Crystal & Space group & Case & Method & Remark & Result \\
\hline
PtAl2 & Fm-3m & free-standing 2.29 nm thick (110) film, 11 atomic layers, 300 K, current along [1-10] & DFT-r2SCAN & not checked against measurements & ballistic conductance per unit width for a Fermi level shift of -0.2 eV 20.2 G₀/nm; ballistic conductance per unit width for a Fermi level shift of -0.1 eV 20.9 G₀/nm; ballistic conductance per unit width for a Fermi level shift of +0.1 eV 20.8 G₀/nm; ballistic conductance per unit width for a Fermi level shift of +0.2 eV 21.0 G₀/nm \\
tetragonal MoSi$_2$ & I4/mmm & unsupported (110) film with a thickness of 2.94 nm, made, 13 layers of atoms, upper face decorated with ordered nitrogen adatoms (5.6 nm⁻²), J ∥ [1$\bar{1}$$\bar{1}$], T = 300 K & DFT-r2SCAN & not checked against measurements & ballistic-limit G/W 6.71 G₀/nm; ballistic conductance per unit cross-sectional area 0.177 ×10¹⁵ S/m²; conductance per unit cross section relative to bulk in the ballistic limit 1.31; CRTA conductivity divided by the bulk value at identical τ 0.875; ballistic conductance normalized to the clean-film value in the same crystallographic direction 0.831 \\
trigonal Ta$_2$N & P$\bar{3}$m1 & unsupported (01$\bar{1}$1) film with a thickness of 1.87 nm, made, atomic layers: 24, termination: Ta on N (both faces), unrelaxed first interlayer spacing: 0.18 Å, temperature: 300 K, current direction: [11$\bar{2}$$\bar{3}$] & PBEsol + non-self-consistent spin-orbit coupling on rescaled r²SCAN geometries & not checked against measurements & ballistic-limit G/W 12.5 G₀/nm; ballistic conductance per unit cross-sectional area 0.521 ×10¹⁵ S/m²; conductance per unit cross section relative to bulk in the ballistic limit 0.648; CRTA conductivity divided by the bulk value at identical τ 0.354 \\
TaP & I41md & free-standing 1.14 nm thick (001) film, 8 atomic layers, unlike faces with the top one Ta-terminated, with 9 O atoms/nm² adsorbed in an ordered layer on the top face, 300 K, current along the more conductive in-plane <100> axis & DFT-r2SCAN & not checked against measurements & ballistic conductance per unit width for a Fermi level shift of -0.2 eV 5.38 G₀/nm; ballistic conductance per unit width for a Fermi level shift of -0.1 eV 4.92 G₀/nm; ballistic conductance per unit width for a Fermi level shift of +0.1 eV 3.73 G₀/nm; ballistic conductance per unit width for a Fermi level shift of +0.2 eV 3.56 G₀/nm \\